DFT results

| crystal | space group | case | theory | remark | result |
|---|---|---|---|---|---|
| CsLuO₆Ti₂ | No. 38 | - | PBEsol | doubtful: it includes the strain energy of another functional's geometry | formation energy -2.9 eV atom⁻¹ |
| ORb | No. 189 | - | WC | - | atomic volume 21 Å³ per atom |
| GeSc₂Se₂Te₂ | No. 44 | at a pressure of 1 GPa | PBE | - | lattice constant a 5.617 Å; cell parameter along the b axis 5.776 Å; c 11.28 Å; mass density 5.224 g/cm^3; average nearest-neighbour interatomic distance 2.707 Å; minimum distance from Ge to its nearest neighbors 2.623 Å |
| C₅GeSn₂ | No. 25 | - | PET-OMAD-S (machine-learned potential) | - | formation energy 0.7 eV atom⁻¹ |
| AsGaInSb | No. 25 | lattice parameters set to InGaPSb values | MACE-MPA-0 (machine-learned potential) | - | frequency of the lowest Γ-point optical mode (negative values denote imaginary frequencies) 45.48 cm^-1 |
| Nb2RuCo | P4/mmm | - | MACE-MPA-0 (machine-learned potential) | not the ground state | atomic volume 15 Å³ per atom |
| InSbTe₃ | - | two-dimensional structure, isotropic in-plane strain of -2% | SevenNet-l3i5 (machine-learned potential) | - | energy difference ΔE with respect to the unstrained lattice 4.556 meV/atom; mean in-plane 2D stress (positive = tensile) -1.163 N/m |
| Co₃GeS₂Sn | No. 166 | biaxially strained by -1.5% in the (0001) plane, cell otherwise fixed | PBEsol | - | average nearest-neighbour interatomic distance 2.260 Å; minimum distance from Co to its nearest neighbors 2.139 Å; maximum distance from Co to its first-shell neighbors 2.139 Å |